Calculated properties

compound	case	method	result
Si(100)-(2×1) slab, one OH plus one H per dimer, every OH on the same row side	etch step (*Si)2(*SiH)Si(OH) + HF(g) + H2O(g) → (*Si)(*SiH)SiF(OH) + *SiH + H2O(g) (HF breaking the Si-Si back bond, with H2O as the proton's relay), 1.18 nm² supercell	r2SCAN+rVV10	silicon-fluorine distance in the transition-state geometry, for the bond that forms 1.69 Å; oxygen-hydrogen distance in the transition-state geometry, for the bond that forms 1.02 Å; silicon-hydrogen distance in the transition-state geometry, for the bond that forms 2.20 Å; fluorine-hydrogen distance in the transition-state geometry, for the bond that breaks 1.46 Å; oxygen-hydrogen distance in the transition-state geometry, for the bond that breaks 1.02 Å; r‡(Si-Si), bond cleaved in the reaction 3.13 Å
α-cristobalite SiO2(101) with 4.9 single silanols per nm²	etch step (*O)3SiH + HF(g) + H2O(g) → (*O)3SiF + H2(g) + H2O(g) (HF replacing H, with H2O as the proton's relay), 1.63 nm² cell	r2SCAN+rVV10	Si-F distance at the transition state (a bond that the reaction forms) 1.80 Å; O-H distance at the transition state (a bond that the reaction forms) 1.00 Å; H-H distance at the transition state (a bond that the reaction forms) 1.34 Å; fluorine–hydrogen separation in the transition state for the bond that breaks 1.60 Å; oxygen–hydrogen separation in the transition state for the bond that breaks 1.03 Å; silicon–hydrogen separation in the transition state for the bond that breaks 1.55 Å